DFT results

Calculations on tetrakis(dimethylamido)hafnium adsorbed on a full inhibitor layer of octylphosphonic acid (bound by OctPO3H2 + OH* → PC8H17O3* + H* + H2O; 5.0 per nm²), less one molecule per cell, on amorphous HfO2 with 6.7 OH/nm² (simulation cell cross-section 1.19 nm²) with HSE06-D3(BJ)//r2SCAN+rVV10 (remark: not checked against measurements; one patch of a glass that a learned potential made; the reference layer relaxed to a lower form) yield an energy change on adsorption of the intact molecule (negative if bound) of -0.75 eV.